PBE run on germanium diselenide, two-dimensional crystal finished: work function φ = 5.7 eV